Calculated properties

formula; system; functional; remark; ²⁹Si HFC Axx (principal value of smallest magnitude) [MHz]; ²⁹Si hyperfine parameter A2 (principal values ordered by magnitude) [MHz]; largest-magnitude principal component of A(²⁹Si) [MHz]
Si-I; nearest-neighbor Al_Si–S_Si pair, charge 0, spin 1/2, about Cs symmetry, nucleus: Si with 4 Si at 2.35 to 2.36 Å, 5.77 Å from the atom with the most spin, mean of 2 alike; HSE06 hybrid DFT; the isotropic part lacks core polarization; -29.6; -30.2; -34.8